Calculated properties

With r²SCAN+D3(BJ)+SOC, we obtain for 6R-TaS2 (R3m) an average DOS within approximately ±0.4 eV of the Fermi level of 0.495 states/eV per atom.

With r²SCAN+D3(BJ), we obtain for neutral antisite Rh on the Sn sublattice (4-fold site) in SrRh2Sn2 (P4/nmm) (simulation box of 30 atoms) an average DOS within approximately ±0.4 eV of the Fermi level of 0.548 states/eV per atom.

Calculations on TaMoRh3Co3 (P-6m2) with mTASK (remark: doubtful) yield an average DOS within approximately ±0.4 eV of the Fermi level of 0.746 states/eV per atom, a spin polarization around the Fermi energy of -41.81 % and a largest on-site spin moment of 1.742 μB.

With DFT (PBEsol), we obtain for Cu on the Zn site in Ba2ZnSi3 (Fmmm) (substitution level 1/4) an average DOS within approximately ±0.4 eV of the Fermi level of 0.425 states/eV per atom.

With WC, we obtain for TaMo4CN4 (P3m1) an average DOS within approximately ±0.4 eV of the Fermi level of 0.407 states/eV per atom.

With DFT (r2SCAN), we obtain for Cd on the Ir site in IrAl3 (P63/mmc) (12.5% Cd substitution) an average DOS within approximately ±0.4 eV of the Fermi level of 0.265 states/eV per atom.

Calculations on Au on the Ag site (11-fold site) in YAg6Al4 (P-6m2) (substitution level 1/18) with hybrid DFT (HSE06) yield an average DOS within approximately ±0.4 eV of the Fermi level of 0.292 states/eV per atom.

Calculations on a neutral vacant Sc site in Sc3Ru2In3 (P31m) (simulation box of 24 atoms) with hybrid DFT (HSE06) yield an average DOS within approximately ±0.4 eV of the Fermi level of 0.528 states/eV per atom.

Calculations on a neutral vacant Al site (site 1 of 4) in Ti3Al7 (P-1) (simulation box of 30 atoms) with hybrid DFT (HSE06) yield an average DOS within approximately ±0.4 eV of the Fermi level of 0.343 states/eV per atom.

Calculations on TiCrAs (P-62m) with DFT (r2SCAN) yield an average DOS within approximately ±0.4 eV of the Fermi level of 0.708 states/eV per atom.

Calculations on IrIn3 (P42/mnm) with DFT (r2SCAN) yield an average DOS within approximately ±0.4 eV of the Fermi level of 0.289 states/eV per atom.

With DFT (r2SCAN), we obtain for Pt on the Pd site in Hf4PdGa (P4/mcc) (substitution level 1/4) an average DOS within approximately ±0.4 eV of the Fermi level of 0.973 states/eV per atom.

Calculations on YScSe2 (R-3m) with DFT (r2SCAN) yield an average DOS within approximately ±0.4 eV of the Fermi level of 0.547 states/eV per atom.

Calculations on Pd on the Co site in MgY2CoC (P4/mmm) (substitution level 1/6) with AM05 yield an average DOS within approximately ±0.4 eV of the Fermi level of 0.645 states/eV per atom.

With r²SCAN+SOC, we obtain for Ti on the Y site in YNiIn (P31m) (substitution level 1/9) an average DOS within approximately ±0.4 eV of the Fermi level of 0.662 states/eV per atom.

With OFR2, we obtain for Au5Cu4 (I4/mmm) an average DOS within approximately ±0.4 eV of the Fermi level of 0.277 states/eV per atom.

With TASK, we obtain for neutral antisite Sb on the Hf sublattice (3-fold site) in Hf3C2Sb (P63/mmc) (simulation box of 48 atoms) an average DOS within approximately ±0.4 eV of the Fermi level of 0.301 states/eV per atom.

Calculations on a neutral Ta vacancy (site 1 of 3) in Ta3Mo (Pmma) (32-atom cell) with r²SCAN+SOC yield an average DOS within approximately ±0.4 eV of the Fermi level of 1.018 states/eV per atom.

Calculations on Sb on the As site in Al2PAs (R-3m) (25% Sb substitution) with optB88-vdW yield an average DOS within approximately ±0.4 eV of the Fermi level of 0.291 states/eV per atom.

Calculations on a neutral Ge vacancy in TiVGe (I4/mmm) (30-atom cell) with r²SCAN-L yield an average DOS within approximately ±0.4 eV of the Fermi level of 0.738 states/eV per atom.

With DFT (r2SCAN), we obtain for a neutral Pd vacancy (next to 10 Pd and 2 Zn) in Pd5Zn (P-62m) (36-atom cell) an average DOS within approximately ±0.4 eV of the Fermi level of 1.193 states/eV per atom.

Calculations on Fe on the Co site (site 1 of 4) in Co3Pd2 (P-6m2) (5.56% Fe substitution) with DFT (r2SCAN) yield an average DOS within approximately ±0.4 eV of the Fermi level of 0.858 states/eV per atom, a spin polarization around the Fermi energy of -69.61 %, a total spin magnetic moment of the cell of 39.79 μB and a largest on-site spin moment of 3.228 μB.

Calculations on a neutral vacant Zn site (next to 4 Ag, 3 Al and 5 Zn) in Ag2Zn3Al2 (C2/m) (simulation box of 28 atoms) with DFT (r2SCAN) yield an average DOS within approximately ±0.4 eV of the Fermi level of 0.304 states/eV per atom.

Calculations on Li on the As site in Cu3AsS4 (P-43m) (substitution level 1/8) with DFT (PBEsol) yield an average DOS within approximately ±0.4 eV of the Fermi level of 0.460 states/eV per atom.

With AM05, we obtain for Ru2CoNi (Pmmm) an average DOS within approximately ±0.4 eV of the Fermi level of 1.380 states/eV per atom, a spin polarization around the Fermi energy of -3.86 % and a largest on-site spin moment of 0.824 μB.

Calculations on a neutral interstitial N atom in Ti3Si2 (P4/mbm) (simulation box of 30 atoms) with MS1 yield an average DOS within approximately ±0.4 eV of the Fermi level of 0.592 states/eV per atom.

Calculations on Ta substituting for Mo in MoIr3 (P63/mmc) (1 in 6) with TASK yield an average DOS within approximately ±0.4 eV of the Fermi level of 0.528 states/eV per atom.

Calculations on a neutral Ti vacancy (site 1 of 2) in NbWTi2O8 (Cmm2) (24-atom cell) with SG4 yield an average DOS within approximately ±0.4 eV of the Fermi level of 0.257 states/eV per atom.

Calculations on Sn on the Si site (site 4 of 4) in Ti3Mo2Si3 (Amm2) (8.33% Sn substitution) with HISS yield an average DOS within approximately ±0.4 eV of the Fermi level of 0.382 states/eV per atom.

With r²SCAN+rVV10, we obtain for C on the N site in rock-salt ZrN (substitution level 1/16) an average DOS within approximately ±0.4 eV of the Fermi level of 0.310 states/eV per atom.

With r²SCAN+D3(BJ), we obtain for Sc3Si5 (P1) an average DOS within approximately ±0.4 eV of the Fermi level of 0.292 states/eV per atom.

Calculations on BaMg2AgGe (I4mm) with TPSS yield an average DOS within approximately ±0.4 eV of the Fermi level of 0.453 states/eV per atom.